With HSE06 hybrid DFT, we obtain for the Li–Cl complex (LiGa–ClO) in β-Ga₂O₃ (C2/m) (charge 0, spin 1/2, on the Ga site with 4 O at a mean 1.84 Å and the O site with 3 Ga at a mean 1.91 Å, about C1 symmetry, nucleus: O with 3 Ga at 1.86 to 2.02 Å, 2.45 Å from the atom with the most spin) a PAW-sphere p spin population of the atom of 0.140 electrons. With HSE06 hybrid DFT, we obtain for the N–Hf complex (NO–HfAl) in alpha-Al₂O₃ (R3̄c) (charge -1, spin 1/2, about C1 symmetry, nucleus: N with 3 Al at 1.82 to 1.92 Å and 1 Hf at 2.05 Å, part of the defect, 2.05 Å from the atom with the most spin) a PAW-sphere p spin population of the atom of -0.007 electrons.